Calculated properties

crystal & symmetry & case & method & remark & result \\
\hline
infinite-layer CaCuO2 & - & point defect N_O, 1 in 16 & DFT-r2SCAN & - & cell parameter a 3.828 angstrom; lattice parameter c 3.184 angstrom; ⟨dNN⟩ (dopant site, 2-fold coordination) 1.867 angstrom; ΔV_atom/V_atom 0.339 % \\
LaSiZn & I-4m2, No. 119 & neutral point defect La_i, 30-atom cell & DFT-r2SCAN & - & maximum host-atom displacement 0.742 angstrom \\
pentatungsten trisilicide (W5Si3) & C2/c, No. 15 & - & r2SCAN+SOC & - & electronic density of states near the Fermi level (within about 0.4 eV) 0.554 states/eV per atom \\
IrPt & I41/amd, No. 141 & - & DFT-r2SCAN & - & cell parameter a 3.887 angstrom; lattice parameter c 7.790 angstrom; calculated density 21.86 g/cm^3; average distance from each atom to its closest neighbor 2.748 angstrom; shortest interatomic distance d_min 2.748 angstrom \\
AuHf2Pt & - & (001) surface slab, about 13 Å thick (on the ordered crystal's own axes), with Zr for the outermost Hf & optB88-vdW & - & WF 2.7 eV \\
(100)-oriented F3InMn surface & C2/m, No. 12 & 21.6 Å film & HISS & not the ground state & ionisation energy 6.1 eV \\
zirconium triselenide (ZrSe3) & P21/m, No. 11 & point defect Te_Zr, 1 in 8 & MACE-MPA-0 (machine-learned potential) & doubtful: it includes the strain energy of another functional's geometry & ΔE_sub 5.0 eV \\
tin(II) iodide (SnI2) & C2/m, No. 12 & freestanding sheet, 2 layers & rVV10 & - & cleavage energy Ecl 0.2 J m⁻² \\
Ag2B2SSe3 & C2, No. 5 & - & DFT-PBEsol & - & wavenumber of the lowest-lying optical phonon at the Brillouin zone centre (negative if imaginary) 34.98 1/cm; average ε∞ 9.208; long-wavelength index of refraction (isotropic average) 3.034 \\
Ru5Ta & C2/c, No. 15 & neutral point defect Ru_Ta, 36-atom cell, Ru-rich & WC & doubtful: it includes the strain energy of another functional's geometry & defect formation enthalpy ΔHf 0.4 eV \\
Cs3F3MoO3 & R3, No. 146 & point defect Cl_O, 1 in 9 & DFT-HSE06 & - & cell parameter a 6.803 angstrom; lattice parameter c 16.87 angstrom; average distance from the dopant atom to the nearest neighboring atom 2.499 angstrom; ΔV_atom/V_atom 4.162 % \\
(100)-oriented Cd2GeP4Sn surface & I-4, No. 82 & 8.7 Å film & DFT-PBEsol & - & calculated Eg 0.8 eV \\
BeGe2MgP4 & C2, No. 5 & - & N12-SX & - & photon energy at which the absorption coefficient reaches 10 μm⁻¹ 2.950 eV; optical reflectivity at a wavelength of 589 nm 27.87 %; refractive index n (λ = 589 nm) 3.237; optical extinction coefficient at a wavelength of 589 nm 0.001; refractive index n (λ = 193 nm) 2.109; optical extinction coefficient at a wavelength of 193 nm 2.847 \\
AsNi2O8P & Imm2, No. 44 & - & TPSS & doubtful: it includes the strain energy of another functional's geometry & formation energy per atom -1.2 eV atom⁻¹ \\
(10-10)-oriented Pb5S4Se2Sn surface & P-3m1, No. 164 & 3.6 Å film & SOGGA & - & calculated lowest direct bandgap 0.821 eV \\
shandite-type Pb2Pd3Se2 & - & - & rev-vdW-DF2 & - & electronic density of states near the Fermi level (within about 0.4 eV) 0.379 states/eV per atom \\
Ga3InP3Sb & P3m1, No. 156 & - & DFT-r2SCAN & - & formation energy per atom -0.3 eV atom⁻¹ \\
La2Y2Ge2O & I4/mmm & - & DFT-HSE06 & doubtful: the average over energy may be far from the value at the Fermi level itself, and can even change the other way & electronic density of states near the Fermi level (within about 0.4 eV) 0.638 states/eV per atom \\
AsITe & P21/m, No. 11 & freestanding sheet, 1 layer & HSE06+D3 & - & average distance from each atom to its closest neighbor 2.802 angstrom; z_max − z_min of the atomic positions 3.920 angstrom; cell parameter a 4.035 angstrom; b lattice parameter 6.967 angstrom \\
GaIn3Mg2O8 & R-3m, No. 166 & - & DFT-HSE06 & - & calculated widest band gap in the vicinity of the Fermi level 3.632 eV; calculated occupied-unoccupied gap 3.632 eV \\
Ca2Al3Se6 & C2/m & - & DFT-PBEsol & - & electronic density of states near the Fermi level (within about 0.4 eV) 0.351 states/eV per atom; Voigt–Reuss–Hill shear modulus 25.61 GPa; aggregate Young's modulus Y (VRH) 66.28 GPa; maximum phonon frequency at Γ (simulation cell) 346.3 1/cm; Poisson's ratio (Hill) 0.294; aggregate compressional wave velocity VP 4.554 km/s \\
(100)-oriented AgMgZn2 surface & I-4m2, No. 119 & 6.1 Å film & HISS & doubtful: it includes the strain energy of another functional's geometry & surface energy γ 0.9 J m⁻² \\
NiSnSb & R-3m & (0001) surface, 14.1 Å film & DFT-r2SCAN & - & WF 4.6 eV \\
Ge4SSe3 & P21/m & neutral S-on-Se antisite (site 2 of 3), 32-atom cell, from the pure elements & DFT-HSE06 & doubtful: it includes the strain energy of another functional's geometry & defect formation enthalpy ΔHf -0.1 eV \\